Computed values

ωB97X-D3(BJ) predicts that the reactant complex of the gas-phase ligand exchange TiH2Cl2 + BH3 → TiH3Cl + BH2Cl (singlet) has a Mayer bond order of the additional H–B bond between the two reactants of 0.70 and a total Hirshfeld charge of the reactant 1 fragment of 0.09 e.